Calculated properties

hydrogenated amorphous silicon nitride (SiN:H) with 20% H (modelled as Si44N62H26), one CH4 molecule, at one cell's bottleneck, in a ring of 9 Si and 9 N atoms, centred 1.23 Å from the nearest atom of the undisturbed glass, closest contact H to H 1.59 Å; r²SCAN on r²SCAN+rVV10 geometries (remark: not checked against measurements; the glass is a bond-switching model); barrier to permeation (highest point of the easiest path through the glass, relative to the free gas) 3.58 eV; barrier to diffusion (highest point of the easiest path through the glass, relative to the lowest site) 2.96 eV
hydrogenated amorphous silicon carbide (SiC:H) with 42% H (modelled as Si40C44H60), one Kr atom, at one cell's bottleneck, centred 1.53 Å from the nearest atom of the undisturbed glass, closest contact Kr to H 2.46 Å; r²SCAN+rVV10 (remark: not checked against measurements; the glass is a bond-switching model); barrier to permeation (highest point of the easiest path through the glass, relative to the free gas) 1.66 eV; barrier to diffusion (highest point of the easiest path through the glass, relative to the lowest site) 1.74 eV; zero-point correction to the barrier to permeation 0.02 eV
OSG (SiCOH) with two methyl groups per three Si atoms (modeled as Si27C18O45H54), one Ar atom; r²SCAN+rVV10 (remark: not checked against measurements; the glass is a bond-switching model; in some cells what the saddle joins is unconfirmed, or the top is approximate, as no saddle converged); barrier to permeation (highest point of the easiest path through the glass, relative to the free gas, median over 5 cells) 0.15 eV; barrier to permeation with zero-point energy (highest point of the easiest path through the glass, relative to the free gas, median over 5 cells) 0.17 eV; barrier to diffusion (highest point of the easiest path through the glass, relative to the lowest site, median over 5 cells) 0.37 eV; barrier to diffusion with zero-point energy (highest point of the easiest path through the glass, relative to the lowest site, median over 5 cells) 0.37 eV
hydrogenated amorphous silicon carbonitride (SiCN:H) with 21% H (modelled as Si46N32C26H28), one N2 molecule, at one cell's bottleneck, centred 1.21 Å from the nearest atom of the undisturbed glass, closest contact N to H 1.93 Å; rev-vdW-DF2 on r²SCAN+rVV10 geometries (remark: not checked against measurements; the glass is a bond-switching model; for the intact gas, which may also react with the glass; the gas only turns or shifts at the saddle; the gas is partly an ion, which semilocal DFT favours); barrier to permeation (highest point of the easiest path through the glass, relative to the free gas) 4.29 eV; barrier to diffusion (highest point of the easiest path through the glass, relative to the lowest site) 4.67 eV
compacted amorphous SiO2, one HCl molecule, one amorphous cell, at its Si11O11 ring bottleneck, nearest atom 1.39 Å from the center in the gas-free matrix, minimum penetrant–matrix distance H–O 2.03 Å; PBE0-D3(BJ) on r²SCAN+rVV10 geometries (remark: not checked against measurements; the glass is a bond-switching model; for the intact gas, which may also react with the glass); barrier to permeation (highest point of the easiest path through the glass, relative to the free gas) 3.13 eV; barrier to diffusion (highest point of the easiest path through the glass, relative to the lowest site) 2.86 eV
Si2N2O (amorphous), one H2O molecule, at the migration bottleneck of one glass model, inside a ring with 7 Si, 5 N and 2 O members, centred 1.89 Å from the nearest atom before gas insertion, tightest contact 1.29 Å from guest H to host O; rev-vdW-DF2 on r²SCAN+rVV10 geometries (remark: not checked against measurements; a learned potential made the glass; for the intact gas, which may also react with the glass); barrier to permeation (highest point of the easiest path through the glass, relative to the free gas) 2.76 eV; barrier to diffusion (highest point of the easiest path through the glass, relative to the lowest site) 3.39 eV
amorphous MgSiO3, one H2 molecule, at one cell's bottleneck, in a ring of 2 Mg, 3 Si and 5 O atoms, centred 1.98 Å from the nearest atom of the undisturbed glass, closest contact H to O 1.96 Å; PBE0-D3(BJ) on r²SCAN+rVV10 geometries (remark: not checked against measurements; a learned potential made the glass; bonds of the glass change); barrier to permeation (highest point of the easiest path through the glass, relative to the free gas) 0.94 eV; barrier to diffusion (highest point of the easiest path through the glass, relative to the lowest site) 1.07 eV
amorphous sp²-bonded BN, one Kr atom, at one cell's bottleneck, in a ring of 7 B and 7 N atoms, centred 1.55 Å from the nearest atom of the undisturbed glass, closest contact Kr to B 2.43 Å; PBE0-D3(BJ) on r²SCAN+rVV10 geometries (remark: not checked against measurements; the glass is a bond-switching model; bonds of the glass change); barrier to permeation (highest point of the easiest path through the glass, relative to the free gas) 4.63 eV; barrier to diffusion (highest point of the easiest path through the glass, relative to the lowest site) 4.83 eV